Compound, Symmetry, Method, Formation enthalpy [eV per atom]
Ru4Al13, C2/m, DFT (r2SCAN), -0.57